Task: estimate the DFT (r2SCAN) result for tetragonal Hf2Pt9Cu (P4/mmm, no. 123).
Answer: DOS at EF 0.73 per eV per atom

Q: What does r2SCAN+U give for monoclinic TlCoF5 (C2/c, no. 15)?
A: The EFG tensor eigenvalue Vzz for Tl is -20.0 ×10²¹ V/m², the asymmetry parameter η of the Tl EFG tensor is 0.25, the EFG tensor eigenvalue Vzz for Co is -9.36 ×10²¹ V/m², the asymmetry parameter η of the Co EFG tensor is 0.26, the modulus of the cobalt nuclear quadrupole coupling e²Qq/h is 95.1 MHz and the highest nuclear quadrupole resonance frequency of cobalt is 20.2 MHz.